{"compound": "CuN4H12I4", "space_group": "No. 12", "method": "r2SCAN+rVV10 and HSE06", "strongest infrared line [cm-1]": 3359, "strongest infrared line's intensity [km/mol]": 1893, "total infrared intensity [km/mol]": 8846, "highest polar longitudinal frequency [cm-1]": 3483}
{"compound": "sulvanite-type Cu3NbS4", "method": "r²SCAN", "strongest infrared line [cm-1]": 433, "strongest infrared line's intensity [km/mol]": 508, "total infrared intensity [km/mol]": 522, "highest polar longitudinal frequency [cm-1]": 442}
{"compound": "LaGaSe2", "space_group": "No. 6", "method": "r2SCAN+rVV10 and r2SCAN", "strongest infrared line [cm-1]": 135, "strongest infrared line's intensity [km/mol]": 347, "total infrared intensity [km/mol]": 1115, "highest polar longitudinal frequency [cm-1]": 239}
{"compound": "ZnBeS2", "space_group": "No. 160", "method": "r²SCAN", "strongest infrared line [cm-1]": 443, "strongest infrared line's intensity [km/mol]": 988, "total infrared intensity [km/mol]": 1841, "highest polar longitudinal frequency [cm-1]": 633}
{"compound": "laurite (RuS2)", "method": "r²SCAN", "strongest infrared line [cm-1]": 372, "strongest infrared line's intensity [km/mol]": 904, "total infrared intensity [km/mol]": 1064, "highest polar longitudinal frequency [cm-1]": 405}
{"compound": "Sr2InWO6", "space_group": "P21/c", "method": "r2SCAN+U and HSE06", "strongest infrared line [cm-1]": 597, "strongest infrared line's intensity [km/mol]": 1353, "total infrared intensity [km/mol]": 9772, "highest polar longitudinal frequency [cm-1]": 746}
{"compound": "Ca4CuP3", "space_group": "No. 194", "method": "r²SCAN", "strongest infrared line [cm-1]": 321, "strongest infrared line's intensity [km/mol]": 1458, "total infrared intensity [km/mol]": 3896, "highest polar longitudinal frequency [cm-1]": 363}
{"compound": "MoN2F4", "space_group": "No. 2", "method": "r2SCAN+U+rVV10 and HSE06", "strongest infrared line [cm-1]": 390, "strongest infrared line's intensity [km/mol]": 610, "total infrared intensity [km/mol]": 1492, "highest polar longitudinal frequency [cm-1]": 738}